DFT (r2SCAN) predicts that the (010) surface of Mn4GaAl (space group P-1) (ending in half a plane of Al over Mn) has a vertical relaxation of surface aluminum (negative towards the centre of the slab) of -0.07 angstrom.
r2SCAN with HSE06 band edges predicts that a N-site vacancy (V_N) in Ca3 Ga2 N4 (space group No. 15) (at (0.12, 0.33, 0.02), Wyckoff 8f, defect E_form minimized over allowed chemical potentials) (remark: further charges may be stable) has a defect formation enthalpy with the Fermi energy at midgap of 1.24 eV.
DFT (r2SCAN) gives the (11-20) Ca4 O6 Pt1 surface (space group No. 167) (Ca2O2 termination above Ca, from the bulk band edges) an EA of 1.18 eV.
DFT (r2SCAN) gives a dilute Ga solute in Zr3AlN (space group Cmcm) (remark: it replaces Al) a dissolution enthalpy under solute-saturated conditions of 0.02 eV and a solute misfit volume of -1.3 Å³ per solute atom.